Calculated properties

- CrNaSe₂ (R3̄m, #166), neutral Cr vacancy defect (Vac(Cr)), supercell of 28 atoms: r2SCAN+rVV10 total spin moment ms of the cell 15 μB, maximum spin magnetic moment on a single atom 3.018 μB
- CoIrRu (P3m1, #156), neutral Ir vacancy defect (Vac(Ir)), supercell of 27 atoms: DFT-r2SCAN (remark: doubtful) total spin moment ms of the cell 18.73 μB
- Al3PAs2 (P3m1), neutral P vacancy, 54-atom cell: DFT-r2SCAN (remark: doubtful) total spin moment ms of the cell 0.500 μB, maximum spin magnetic moment on a single atom 0.036 μB
- lithium nitrate (R3̄c, #167), Co replacing Li (Co(Li)), 1 out of 8: PW91 total spin moment ms of the cell 2 μB, maximum spin magnetic moment on a single atom 1.915 μB